Computed values

| crystal | symmetry | system | theory | remark | conduction-band effective mass [m_e] | measured |
|---|---|---|---|---|---|---|
| SnSSe | No. 12 | uniaxial strain ∥ [010]: +0.5% | r2SCAN+rVV10 | doubtful | 0.34 | - |
| SrCaC2O6 | Pmc21 | - | r2SCAN+D4 | - | 1.02 | - |
| VTa₃O₁₀ | No. 6 | - | PBEsol+U | doubtful | 1.27 | - |
| cubic zirconium oxide | No. 225 | - | mBJ | - | 1.06 | - |
| beta-zirconium nitride iodide | - | - | r2SCAN+rVV10 | - | 0.84 | - |
| ordered Si₀.₂₅Ge₀.₇₅O₂ | No. 71 | - | DFT-PBE | - | 0.26 | - |
| ordered Ge₀.₄Si₀.₆ | No. 8 | under biaxial strain of -1% in the (010) plane | DFT-PBEsol | doubtful: the gap is so narrow that the bands may be inverted | 0.27 | - |
| SnTiCa₂O₆ | No. 87 | - | r2SCAN+rVV10 | - | 0.79 | - |
| ordered Ge₁.₅Si₁.₅N₄ | No. 6 | - | DFT (LDA) | - | 0.45 | - |
| ordered Sn₀.₃₇₅Si₀.₆₂₅ | No. 15 | - | DFT (LDA) | - | 0.24 | - |
| ordered In₀.₅Ga₀.₅S | No. 186 | under biaxial strain of +3% in the (0001) plane | DFT (LDA) | - | 0.11 | - |
| BiPO₅ | No. 9 | - | DFT-PBE | - | 1.52 | - |
| moissanite-6H (silicon carbide) | - | - | DFT-PBEsol | - | 0.50 | electron mass = 0.61 m_e (6H) |
| Cs2Se | P63/mmc | at 2 GPa | DFT (LDA) | - | 0.31 | - |
| AlInB₂N₄ | No. 156 | - | DFT-PBEsol | - | 0.48 | - |
| LiNbO₃ (LN) | No. 12 | under biaxial strain of -0.5% in the (001) plane | DFT-PBEsol | - | 1.31 | - |
| Al₂LuLaO₆ | No. 121 | - | r2SCAN+rVV10 | - | 0.70 | - |
| As₂S₃ (diarsenic trisulfide) | No. 2 | uniaxial strain ∥ [100]: -2.25% | PBE+D3(BJ) | - | 0.75 | - |
| InSc₃YN₅ | No. 63 | - | revPBE | - | 0.30 | - |
| Mg2ZnO3 | P-3m1 | +2% biaxial strain in the (0001) plane | DFT-PBEsol | - | 0.29 | - |
| CsPbI₃ (caesium lead iodide) | No. 140 | - | AM05 | - | 0.18 | - |
| cubic strontium zirconium oxide | No. 221 | - | DFT (LDA) | - | 0.47 | - |
| ordered GeSe₀.₅Te₀.₅ | - | 2D form, uniaxially strained in-plane by +1%, normal to a shortest lattice vector | LDA+SOC | - | 0.60 | - |
| AlScIn₄N₆ | No. 156 | - | PW91 | - | 0.13 | - |
| Ga₄TeSe₂S | No. 156 | - | PBE+D3(BJ) | - | 0.12 | - |
| LiPF6 | R-3 | +2% biaxial strain in the (0001) plane | DFT-PBE | - | 0.84 | - |
| SnSi5Ge6 | Cm | +1% uniaxial strain along [010] | GFN1-xTB (tight binding) | doubtful: the gap is so narrow that the bands may be inverted | 0.32 | - |
| NbLaBa₂O₆ | No. 12 | under biaxial strain of -1.2% in the (001) plane | DFT-r2SCAN | - | 0.82 | - |
| HfSi3O8 | C2 | - | r2SCAN+rVV10 | - | 0.61 | - |
| ZnIn2SiO6 | I4/m | - | DFT-r2SCAN | - | 0.28 | - |
| SnPbP₂ | No. 160 | - | DFT (LDA) | - | 0.37 | - |
| Sn₅MgO₆ | No. 99 | - | MS2 | - | 0.35 | - |